{"formula": "Mg3Al13", "sg": "Amm2, no. 38", "case": "Mn-on-Mg substitution (next to 10 Al and 2 Mg), 1 of 6 replaced", "xc": "r2SCAN", "density of states within about 0.4 eV of the Fermi level [states/eV per atom]": 0.350, "spin polarisation near the Fermi level [%]": -2.80, "net spin moment of the cell [μB]": 3.361, "largest spin moment on one atom [μB]": 3.655}
{"formula": "FeZn3", "sg": "I4/mmm, no. 139", "xc": "HSE12s", "density of states within about 0.4 eV of the Fermi level [states/eV per atom]": 0.235, "spin polarisation near the Fermi level [%]": -25.49, "largest spin moment on one atom [μB]": 2.985}
{"formula": "Pd5Au4Ag2", "sg": "P-1, no. 2", "case": "Pt-on-Ag substitution, 1 of 6 replaced", "xc": "HSE06", "density of states within about 0.4 eV of the Fermi level [states/eV per atom]": 0.407}
{"formula": "NbN", "sg": "Pm-3m, no. 221", "xc": "SOGGA", "density of states within about 0.4 eV of the Fermi level [states/eV per atom]": 0.705}
{"formula": "Y2Sc2CSb2", "sg": "I4/mmm", "case": "neutral Sb-on-Y antisite, 35-atom cell", "xc": "r²SCAN+SOC", "density of states within about 0.4 eV of the Fermi level [states/eV per atom]": 0.659}
{"formula": "RuIr3Co3", "sg": "P63/m, no. 176", "case": "Cu-on-Ru substitution, 1 of 4 replaced", "xc": "HSE06", "density of states within about 0.4 eV of the Fermi level [states/eV per atom]": 0.426, "spin polarisation near the Fermi level [%]": 11.33, "largest spin moment on one atom [μB]": 2.283}
{"formula": "VMoC", "sg": "Pca21, no. 29", "case": "P-on-C substitution, 1 of 8 replaced", "xc": "HSE06", "density of states within about 0.4 eV of the Fermi level [states/eV per atom]": 0.457}
{"formula": "InAlAsSb", "sg": "Pmmn, no. 59", "case": "neutral Al-on-Sb antisite, supercell of 32 atoms", "xc": "MS-PBEl", "density of states within about 0.4 eV of the Fermi level [states/eV per atom]": 0.378}